First-principles data

CsKSe (C2/m), on the lattice of CsTlSe / HSE06 hybrid DFT / computed band gap: 2.16 eV
Ba2SrIn2 (P-3m1) / DFT (PBEsol) / computed band gap: 0.00 eV
HfTiZnCu (P4mm) / HISS / computed band gap: 0.00 eV
YAlIn<sub>2</sub>N<sub>4</sub> (P-42m) / RS-DDH / computed band gap: 1.80 eV